Computed values

HSE gives As3CdGeIn2Sb in Cm, #8 a calculated band gap of 0.28 eV.
LDA gives 1T-Te2Ti in P-3m1, #164 (+4.5% [1-100]/[11-20] shear strain) a lowest optical phonon at the zone centre (negative if imaginary) of 102.2 cm⁻¹.
GGA-PBEsol gives Ag2BaSe4Si in I222, #23 a shear modulus (Hill average) of 15.25 GPa, a Young's modulus (Hill average) of 40.72 GPa, a highest zone-centre vibration of the computed cell of 406.1 cm⁻¹, a Poisson's ratio (Hill average) of 0.335, a longitudinal speed of sound in a polycrystal of 3.275 km/s and a transverse speed of sound in a polycrystal of 1.632 km/s.
GGA-PBEsol gives Al2Sc3N5 in C2/m a volume of 10.1 Å³/atom.
PET-OMat-S (machine-learned potential) predicts that Ag3Sc2 in I4/mmm, #139 (at a pressure of 2.5 GPa) has a lowest optical phonon at the zone centre (negative if imaginary) of 90.62 cm⁻¹.
PET-OMAD-S (machine-learned potential) gives Mo7Nb in Cmmm, #65 a volume of 15.6 Å³/atom.
PET-OMat-S (machine-learned potential) gives C3VZr2 in I4/mmm, #139 a volume of 11.8 Å³/atom.
PET-OMat-S (machine-learned potential) predicts that AlIn5N6 in Cmmm, #65 has an energy of formation of 0.10 eV/atom.
r²SCAN gives AsNb4O16Sb3 in P1, #1 a static permittivity of 24.9.
LDA gives GaMg2Pd3 in P-3m1, #164 an energy of formation of -0.74 eV/atom.
HSE predicts that CrNi in Pmma, #51 has an energy of formation of 0.72 eV/atom.
PET-OMat-S (machine-learned potential) predicts that AsLa2Te in R-3m, #166 ((11-20) plane strained biaxially by +1%, remaining dimensions unchanged) has an energy relative to the unstrained cell of 2.691 meV/atom and a mean in-plane stress, positive in tension of 1.323 GPa.
r²SCAN predicts that Lu2S3 in P21/m, #11 has a highest zone-centre vibration of the computed cell of 329.3 cm⁻¹.
SevenNet-0 (machine-learned potential) gives Al3As5Ga2 in Cm, #8 an energy of formation of -0.44 eV/atom.
PET-MAD-S 1.6 (machine-learned potential) predicts that Mg3Pd4Al2 in P-3m1 has an energy of formation of -0.73 eV/atom.
MS-B86bl predicts that AuCuIn2 in Amm2, #38 has a density of states within about 0.2 eV of the Fermi level of 0.336 states/eV per atom.